Simulation summary

Calculations on amorphous HfZrO<sub>x</sub> (Hf:Zr = 54:46) with r2SCAN+rVV10 (remark: a learned potential made the glass; this method failed its lab check; its conductivities tend to be low) yield an AF thermal conductivity at 600 K of 1.03 W/mK.
Calculations on amorphous Hf72Sr28 oxide with r2SCAN+rVV10 (remark: a learned potential made the glass; this method failed its lab check; its conductivities tend to be low) yield an AF thermal conductivity at 600 K of 0.830 W/mK.
With r2SCAN+rVV10, we obtain for amorphous Bi<sub>0.56</sub>Ta<sub>0.44</sub>O<sub>1.94</sub> (remark: a learned potential made the glass; this method failed its lab check; its conductivities tend to be low) an AF thermal conductivity at 600 K of 0.679 W/mK.
With r2SCAN+rVV10, we obtain for amorphous Si60C40 at 2.417 g/cm³ (remark: a learned potential made the glass; this method failed its lab check; its conductivities tend to be low) an AF thermal conductivity at 600 K of 1.04 W/mK.